α-Ga4GeO8 (space group C2/m) by r2SCAN => mean separation ⟨d⟩ between gallium and its 4 closest neighbors 1.897 angstrom
In2Ga2SbAs3 (space group Cm) by r2SCAN => mean separation ⟨d⟩ between gallium and its 4 closest neighbors 2.522 angstrom
monoclinic AlGaO3 (space group C2/m) by r2SCAN => mean separation ⟨d⟩ between gallium and its 4 closest neighbors 1.967 angstrom, mean separation ⟨d⟩ between aluminum and its 4 closest neighbors 1.770 angstrom
indium gallium aluminum arsenide (InGa2AlAs4) (space group Amm2) by HSE06 => mean separation ⟨d⟩ between gallium and its 4 closest neighbors 2.478 angstrom
Ag2Ga2SSe3 (space group C2) by r2SCAN => mean separation ⟨d⟩ between gallium and its 4 closest neighbors 2.388 angstrom
AlGaP2O8 (space group C2) by r2SCAN => mean separation ⟨d⟩ between gallium and its 4 closest neighbors 1.822 angstrom, mean separation ⟨d⟩ between aluminum and its 4 closest neighbors 1.738 angstrom
barium aluminum gallium selenide (Ba2Al3GaSe8) (space group Pm) by r2SCAN => mean separation ⟨d⟩ between gallium and its 4 closest neighbors 2.422 angstrom, mean separation ⟨d⟩ between aluminum and its 4 closest neighbors 2.403 angstrom
aluminum gallium selenide (AlGa3Se6) (space group Cm) by r2SCAN => mean separation ⟨d⟩ between gallium and its 4 closest neighbors 2.431 angstrom, mean separation ⟨d⟩ between aluminum and its 4 closest neighbors 2.412 angstrom
Ba2GaTe4 (space group P21/m) by r2SCAN => mean separation ⟨d⟩ between gallium and its 4 closest neighbors 2.632 angstrom
Al2Ga3N3O3 (space group Pmm2) by r2SCAN => mean separation ⟨d⟩ between gallium and its 4 closest neighbors 1.908 angstrom
InGa2P2Sb (space group Cm) by r2SCAN => mean separation ⟨d⟩ between gallium and its 4 closest neighbors 2.492 angstrom
Al2Ga2SnAs2Se (space group C2) by HSE06 => mean separation ⟨d⟩ between gallium and its 4 closest neighbors 2.542 angstrom, mean separation ⟨d⟩ between aluminum and its 4 closest neighbors 2.523 angstrom
Cd3InGa2Sb3S3 (space group Cm) by r2SCAN => mean separation ⟨d⟩ between gallium and its 4 closest neighbors 2.542 angstrom, mean separation ⟨d⟩ between indium and its 4 closest neighbors 2.712 angstrom
In4AlGaAs4Sb2 (space group P1) by r2SCAN => mean separation ⟨d⟩ between gallium and its 4 closest neighbors 2.541 angstrom
Ga3AlSbP3 (space group Pm) by r2SCAN => mean separation ⟨d⟩ between gallium and its 4 closest neighbors 2.447 angstrom
aluminum gallium phosphide (Al3GaP4) (space group Amm2) by r2SCAN => mean separation ⟨d⟩ between gallium and its 4 closest neighbors 2.373 angstrom
Ga4AlAs2Sb3 (space group Cm) by r2SCAN => mean separation ⟨d⟩ between gallium and its 4 closest neighbors 2.579 angstrom
In4AlGaN6 (space group Pm) by HSE06 => mean separation ⟨d⟩ between gallium and its 4 closest neighbors 1.985 angstrom, mean separation ⟨d⟩ between aluminum and its 4 closest neighbors 1.943 angstrom
Al3GaSnSb2Te (space group Cm) by r2SCAN => mean separation ⟨d⟩ between gallium and its 4 closest neighbors 2.690 angstrom, mean separation ⟨d⟩ between aluminum and its 4 closest neighbors 2.685 angstrom
Al3Ga5P3As4Sb (space group Pm) by HSE06 => mean separation ⟨d⟩ between gallium and its 4 closest neighbors 2.452 angstrom, mean separation ⟨d⟩ between aluminum and its 4 closest neighbors 2.455 angstrom
gallium aluminum antimonide (Ga2AlSb3) (space group Cm) by r2SCAN => mean separation ⟨d⟩ between gallium and its 4 closest neighbors 2.660 angstrom
aluminum gallium telluride (AlGa3Te6) (space group P1) by PBEsol => mean separation ⟨d⟩ between gallium and its 4 closest neighbors 2.641 angstrom
InGaAl4N5As (space group Cm) by r2SCAN => mean separation ⟨d⟩ between gallium and its 4 closest neighbors 1.985 angstrom, mean separation ⟨d⟩ between indium and its 4 closest neighbors 2.291 angstrom
Ca3Ga2As4 (space group C2/c) by r2SCAN => mean separation ⟨d⟩ between gallium and its 4 closest neighbors 2.481 angstrom